Within hybrid DFT (HSE06), Rb2NiS2 (rubidium nickel sulfide) in Immm, no. 71 is found to have a calculated VBM–CBM gap of 2.6 eV.
Dy2CdO4 (dysprosium cadmium oxide) in Fd-3m, no. 227 was studied in DFT (r2SCAN) (remark: 4f levels left out), where its calculated VBM–CBM gap equals 3.0 eV.
CsSc2InSe4 (cesium scandium indium selenide) in R-3m, no. 166 was studied in hybrid DFT (HSE06), where its calculated VBM–CBM gap equals 1.2 eV.
Within hybrid DFT (HSE06), Ca2InAl3P4 (calcium indium aluminum phosphide) in P3m1, no. 156 is found to have a calculated E_g^dir of 2.11 eV.
Within PBEsol+U+V (U and V by linear response), MnPO4 in P21/c (element: Mn) is found to have a DFT+U+V bandgap E_g (PBEsol functional) of 1.57 eV.
Within r2SCAN+U, iron(III) oxyfluoride (FeOF) in Pmn2_1, no. 31 is found to have a formation energy from the elements of -2.1 eV per atom.
Within DFT (r2SCAN), PbHfF6 (lead hafnium fluoride) in R-3, no. 148 is found to have a magnetic moment per atom of 0.0 μB/atom.
Ba2Mn2BiSb3 (barium manganese bismuth antimonide) in Imm2, no. 44 was studied in r2SCAN+rVV10, where its formation energy from the elements equals -0.8 eV per atom.
CsAgSe (cesium silver selenide) in Pnma, no. 62 was studied in r2SCAN+rVV10, where its calculated VBM–CBM gap equals 2.4 eV.
Within DFT (r2SCAN), Ti2TcSn in Fm-3m is found to have an incompressibility of 160 GPa.
SbNH3Cl5 in P1, no. 1 was studied in r2SCAN+D4, where its volume equals 22 Å^3/atom.
iron dioxide (FeO2) in I-4, no. 82 was studied in r2SCAN+U, where its calculated VBM–CBM gap equals 0.0 eV.
Within DFT (r2SCAN), YU2S2 (yttrium uranium sulfide) in R-3m, no. 166 is found to have a volume of 20 Å^3/atom.
Within DFT (r2SCAN), CsBiSI2 in P21/m is found to have a volume of 42 Å^3/atom.
europous carbonate (EuCO3) in R3m, no. 160 was studied in hybrid DFT (HSE06), where its bandgap calculated with the HSE06 hybrid functional equals 2.91 eV.
Li2FeSi in F-43m was studied in DFT (r2SCAN), where its volume equals 13 Å^3/atom.
Within DFT-PBE, UCu2Ge2 (uranium copper germanide) in I4/mmm, no. 139 is found to have a formation energy from the elements of -0.2 eV per atom.
Within an optimally tuned hybrid (PBE-based), RbLi3TiS4 (rubidium lithium titanium sulfide) in R3m, no. 160 is found to have an optimally tuned α_SR of 34.5 % and a spread Ω of the Wannier function used in the optimal tuning of 2.03 Å².
Within hybrid DFT (HSE06), KLiBeF4 (potassium lithium beryllium fluoride) in P6_3, no. 173 is found to have a calculated E_g^dir of 9.29 eV.
Within r2SCAN+U, Li3CrF6 (lithium chromium fluoride) in P-31c, no. 163 is found to have a formation energy from the elements of -3.1 eV per atom.
LiMnIrH6 in F-43m was studied in DFT (r2SCAN), where its volume equals 8 Å^3/atom.
MnSrOS in P6_3mc, no. 186 was studied in DFT (r2SCAN), where its magnetic moment per atom equals 0.0 μB/atom.
KBa4BiP2 (potassium barium bismuth phosphide) in Cmcm, no. 63 was studied in hybrid DFT (HSE06), where its calculated E_g^dir equals 0.60 eV.
Within r2SCAN+rVV10, monoclinic molybdenum(IV) telluride is found to have a magnetic moment per atom of 0.0 μB/atom.
Bi2CdS4 in C2/m was studied in DD-r2SCANH with spin-orbit coupling, where its DD-r2SCANH minimum direct gap minus fundamental gap equals 0.18 eV.
TlAlGeO4 in P31c was studied in hybrid DFT (HSE06), where its volume equals 16 Å^3/atom.
cubic Laves phase Cr2Ti was studied in DFT (r2SCAN), where its D_calc equals 6.35 g/cm³, its energy relative to the most stable decomposition products equals 82 meV per atom, its cohesive energy E_c equals 3.80 eV per atom and its N(E_F) equals 0.46 per eV per atom.
Within BEEF-vdW against the same mixture, CuNb2C MAX phase (compare: mixture) is found to have an E(compound) − E(competing-phase mixture) in BEEF-vdW of 165 meV per atom.
K3Sn2O4F3 in I4/mmm was studied in r2SCAN+rVV10, where its magnetic moment per atom equals 0.0 μB/atom.
Within r2SCAN+rVV10, cobalt manganite (CoMn2O4) in Imma, no. 74 is found to have a magnetic moment per atom of 0.7 μB/atom. In the lab, CoMn2O4 (spinel) shows a saturation moment per atom of 0.014 μB (4 K).
Within DFT-PBEsol, Rb2Nb3Tc3Te6 in P-6 is found to have a volume of 28 Å^3/atom.
Na2MnO3 (sodium manganese oxide) in C2/m, no. 12 was studied in r2SCAN+U, where its calculated E_g^dir equals 2.65 eV.